Computed values

formula; symmetry; functional; maximum polar LO phonon wavenumber [1/cm]
rhombohedral TlTbTe2; R-3m; r2SCAN and r2SCAN+rVV10; 161